DFT results

* ordered PbSe0.5Te0.5(110) in P4mm, tetragonal, 6.3 Å film: DFT (r2SCAN) average nearest-neighbor distance ⟨d_NN⟩ 2.885 Å, film thickness (nucleus to nucleus) 3.370 Å, shortest interatomic contact 2.781 Å
* WMoSi4 in C2/m, (100) surface, 7.8 Å film: DFT-PBEsol average nearest-neighbor distance ⟨d_NN⟩ 2.529 Å, film thickness (nucleus to nucleus) 6.296 Å, shortest interatomic contact 2.517 Å
* Ca1 F2, (111) thin film, about 9 Å thick, with Cl for the outermost F: DFT (r2SCAN) average nearest-neighbor distance ⟨d_NN⟩ 2.436 Å, separation of the outermost nuclei along the surface normal 9.432 Å, nearest-neighbour distance from a substitution site to the rest of the slab 2.698 Å
* Al1 As3 Ga2(11-20) in P3m1, trigonal, 10.2 Å film: DFT-PBE average nearest-neighbor distance ⟨d_NN⟩ 2.474 Å, film thickness (nucleus to nucleus) 8.634 Å, shortest interatomic contact 2.445 Å
* orthorhombic GeSe, 2D form, 4 layers: rev-vdW-DF2 average nearest-neighbor distance ⟨d_NN⟩ 2.570 Å, separation of the outermost nuclei along the surface normal 19.16 Å, average layer spacing d_avg 5.518 Å
* Cu1 O1, (101) thin film, about 8 Å thick, with S for the outermost O: DFT-PBE average nearest-neighbor distance ⟨d_NN⟩ 1.964 Å, separation of the outermost nuclei along the surface normal 7.587 Å, nearest-neighbour distance from a substitution site to the rest of the slab 2.139 Å
* tetragonal ZrOS in P4/nmm, (100) surface, 19.9 Å film: DFT-PBE average nearest-neighbor distance ⟨d_NN⟩ 2.342 Å, film thickness (nucleus to nucleus) 19.45 Å, shortest interatomic contact 2.018 Å
* rock-salt ScN in Fm-3m, (001) surface, 13.4 Å film: DFT-PBEsol average nearest-neighbor distance ⟨d_NN⟩ 2.196 Å, film thickness (nucleus to nucleus) 11.08 Å, shortest interatomic contact 2.166 Å
* Ni3 Pt1, (111) thin film, about 8 Å thick, with Fe for the outermost Pt: DFT-PBE average nearest-neighbor distance ⟨d_NN⟩ 2.499 Å, separation of the outermost nuclei along the surface normal 6.173 Å, nearest-neighbour distance from a substitution site to the rest of the slab 2.486 Å
* CuPt-ordered In0.5Ga0.5Sb(11-20) in R3m, rhombohedral, 6.8 Å film: DFT-PBE average nearest-neighbor distance ⟨d_NN⟩ 2.736 Å, film thickness (nucleus to nucleus) 5.244 Å, shortest interatomic contact 2.675 Å
* hexagonal FeTe(10-10) in P6_3/mmc, hexagonal, 10.7 Å film: DFT-PBE average nearest-neighbor distance ⟨d_NN⟩ 2.569 Å, film thickness (nucleus to nucleus) 9.573 Å, shortest interatomic contact 2.414 Å
* c-BN(110), 7.7 Å film: DFT-PBEsol average nearest-neighbor distance ⟨d_NN⟩ 1.510 Å, film thickness (nucleus to nucleus) 6.371 Å, shortest interatomic contact 1.454 Å